Q: What does optB88-vdW//r2SCAN+rVV10 give for the reaction [C5H7O2]* + HfI4 → I* + [C5H7O2]HfI3* at a full inhibitor layer of acetylacetone (enol) (bound by Hacac → C5H7O2* + ½ H2; 2.7 per nm²) on clean W(110) (1.48 nm² cell) (remark: not checked against measurements)?
A: The transition-state energy (relative to the separated reactants) is 0.87 eV, the activation barrier (from the adsorbed state) is 1.55 eV and the reaction energy (from the separated reactants to the adsorbed products) is -0.30 eV.

Task: estimate the rev-vdW-DF2//r2SCAN+rVV10 result for the reaction O-H* + Ru(EtCp)(dmpd) → O-Ru(EtCp)* + Hdmpd (Ru(EtCp)(dmpd) = (2,4-dimethylpentadienyl)(ethylcyclopentadienyl)ruthenium) at a full inhibitor layer of (dimethylamino)trimethylsilane (bound by SiMe3(NMe2) + H* → SiC3H9* + C2H7N; 2.8 per nm²) on a-SiO<sub>2</sub> with a surface OH coverage of 4.1 per nm² (1.45 nm² cell) (remark: not checked against measurements; from a constrained structure, not a true saddle; one patch of a glass that a learned potential made; the slab has a lower form).
Answer: transition-state energy (relative to the separated reactants) 2.35 eV, activation barrier (from the adsorbed state) 2.82 eV and shift of the transition-state energy by the inhibitor (inhibited less uninhibited surface, each at its best site) 2.85 eV

Task: estimate the optB88-vdW//r2SCAN+rVV10 result for the reaction HfCp(OMe)3 → C8H13HfO3* + H* (by C-H scission; HfCp(OMe)3 = (cyclopentadienyl)trimethoxohafnium) at a full inhibitor layer of butanethiol (bound by BuSH → C4H9S* + ½ H2; 5.7 per nm²) on bare Ru(0001) (1.57 nm² cell) (remark: not checked against measurements; from a constrained structure, not a true saddle; the inhibitors move aside, over an unknown barrier).
Answer: transition-state energy (relative to the separated reactants) 3.57 eV, activation barrier (from the adsorbed state) 4.28 eV and shift of the transition-state energy by the inhibitor (inhibited less uninhibited surface, each at its best site) 5.38 eV

Q: What does rev-vdW-DF2//r2SCAN+rVV10 give for the reaction O-H* + AlMe2(OiPr) → O-AlMe(OiPr)* + CH4 (AlMe2(OiPr) = isopropoxodimethylaluminium) at a full inhibitor layer of acetic acid (bound by AcOH + OH* → C2H3O2* + H2O; 5.4 per nm²), less one molecule per cell, on a-Al<sub>2</sub>O<sub>3</sub> with a surface OH coverage of 7.2 per nm² (1.11 nm² cell) (remark: not checked against measurements; one patch of a glass that a learned potential made; the reference layer relaxed to a lower form; the slab has a lower form)?
A: The transition-state energy (relative to the separated reactants) is 0.19 eV, the activation barrier (from the adsorbed state) is 1.59 eV, the shift of the transition-state energy by the inhibitor (inhibited less uninhibited surface, each at its best site) is 1.79 eV, the reaction energy (from the separated reactants to the adsorbed products) is -0.44 eV and the reaction energy (from the separated reactants to the separated products) is -0.78 eV.

Task: estimate the r2SCAN+rVV10 result for the reaction RuO4 → RuO4* (in which the surface's Si-N bond parts) at a full inhibitor layer of trichloro(propyl)silane (bound by Si(nPr)Cl3 + H* → SiC3H7Cl2* + HCl; 2.6 per nm²) on a-Si<sub>3</sub>N<sub>4</sub> with 4.3 NH<sub>2</sub>/nm² and 4.3 NH/nm² (1.16 nm² cell) (remark: not checked against measurements; from a constrained structure, not a true saddle; its edge-sharing tetrahedra may be unusually reactive; its electronic state is in doubt; one patch of a glass that a learned potential made; the slab has a lower form).
Answer: transition-state energy (relative to the separated reactants) 3.54 eV, activation barrier (from the adsorbed state) 4.00 eV and shift of the transition-state energy by the inhibitor (inhibited less uninhibited surface, each at its best site) 3.14 eV

Task: estimate the r2SCAN+rVV10 result for the reaction Ru(PhEt)(Et-chd) → Ru(PhEt)* + Et-chd* (Ru(PhEt)(Et-chd) = (1-ethyl-1,4-cyclohexadiene)(ethylbenzene)ruthenium) at a full inhibitor layer of pyridine (bound by pyridine → C5H4N* + ½ H2; 4.5 per nm²) on TiN (100), bare (1.78 nm² cell) (remark: not checked against measurements; a structure isn't fully relaxed; a surface atom is drawn up, over an unknown barrier; from a constrained structure, not a true saddle).
Answer: transition-state energy (relative to the separated reactants) 6.33 eV and shift of the transition-state energy by the inhibitor (inhibited less uninhibited surface, each at its best site) 6.22 eV

Q: What does r2SCAN+rVV10 give for the reaction [C2H4S]H* + RuO4 → [C2H4S]ORuO2(OH)* at a full inhibitor layer of ethanethiol (bound by EtSH → C2H5S* + ½ H2; 6.1 per nm²) on clean Cu(111) (1.48 nm² cell) (remark: not checked against measurements)?
A: The transition-state energy (relative to the separated reactants) is 0.02 eV.

Q: What does HSE06-D3(BJ)//r2SCAN+rVV10 give for the reaction [C6H6N]* + HfCl4 → Cl* + [C6H6N]HfCl3 at a full inhibitor layer of aniline (bound by aniline + OH* → C6H6N* + H2O; 4.2 per nm²), less one molecule per cell, on a-HfO<sub>2</sub> with a surface OH coverage of 6.7 per nm² (1.19 nm² cell) (remark: not checked against measurements; from a constrained structure, not a true saddle; one patch of a glass that a learned potential made; the products lie above the transition state)?
A: The transition-state energy (relative to the separated reactants) is -0.24 eV.

Q: What does r2SCAN+rVV10 give for the reaction MoO2Cl2 → MoO2Cl* + Cl* at a full inhibitor layer of methanethiol (bound by MeSH → CH3S* + ½ H2; 7.8 per nm²) on clean Mo(110) (1.54 nm² cell) (remark: not checked against measurements; an inhibitor lifts off the surface, over an unknown barrier; an unconfirmed saddle; includes a rearrangement of the surface; the inhibitors move aside, over an unknown barrier)?
A: The transition-state energy (relative to the separated reactants) is -0.23 eV.

Task: estimate the r2SCAN on r2SCAN+rVV10 geometries result for the reaction Ta-O + H2O → Ta-OH + H-O of one molecule with one Ta-O bond in amorphous Ta2O5 (lowest found in a search over such bonds) (remark: barely checked against measurements; a learned potential made the glass; probably about 0.2 eV too low, to judge by coupled cluster on molecules; the search is unsure in glasses with a metal; the attacked bond doesn't fully break).
Answer: transition-state energy (relative to the free gas and the empty glass) -0.17 eV